monoclinic Mg5ZnIn2 (#12), V_Zn[0] defect, 32 atoms per supercell by HSE06 -> near-Fermi-level density of states (DOS, window half-width ≈ 0.4 eV) 0.335 states/eV per atom
(110)-oriented tetragonal TiNb surface (#123), film thickness 9.7 Å by r2SCAN -> surface formation energy 2.15 J m⁻²
tetragonal HfRhNi2 (#123), C_i[0] defect, 32-atom cell, chemical potentials of the pure elements by optPBE-vdW (remark: doubtful: it includes the strain energy of another functional's geometry) -> formation enthalpy -0.32 eV
tetragonal K2BeGeTe4 (#82), V_Ge[0] defect, 32 atoms per supercell by RS-DDH -> calculated widest band gap in the vicinity of the Fermi level 1.810 eV, calculated E_LUMO − E_HOMO 1.810 eV
tetragonal Sr5Bi2O2 (#123) by r2SCAN -> hole effective mass (harmonic mean over directions) 0.220 m0, Voigt–Reuss–Hill shear modulus 26.73 GPa, E_Hill 67.18 GPa, C11 73.54 GPa, C12 47.65 GPa, C13 21.02 GPa
Mn5Ni (P-62m), Al substituting for Ni, 16.7% Al by PBEsol -> near-Fermi-level density of states (DOS, window half-width ≈ 0.4 eV) 1.218 states/eV per atom
PtPd8Sn2 (Immm), (001) surface, 5.9 Å film by HSE06 -> calculated electronic band gap 0.00 eV
(110)-oriented L21 TiPd2Al surface, film thickness 19.7 Å by HSE06 (remark: doubtful: it includes the strain energy of another functional's geometry) -> surface formation energy 1.54 J m⁻²
(100)-oriented orthorhombic K2PdS2 surface (#71), film thickness 10.8 Å by SCAN+rVV10 -> EA 2.59 eV
orthorhombic Ag2CdGeS4 (#31), Bi_Cd defect, 1 out of 4 by r2SCAN+rVV10 -> net magnetic moment of the simulation cell (spin only) 1 μB, largest local magnetic moment (spin contribution) 0.308 μB
clausthalite (PbSe), Ta_Pb defect, 1 out of 16 by PBEsol (remark: doubtful: the moment doesn't fit the electron count, so bands are partly filled on this k-mesh) -> net magnetic moment of the simulation cell (spin only) 1.222 μB, largest local magnetic moment (spin contribution) 0.681 μB
monoclinic Pd2Au3In2 (#12) by vdW-DF3-opt2 (remark: doubtful: it includes the strain energy of another functional's geometry) -> heat of formation -0.29 eV per atom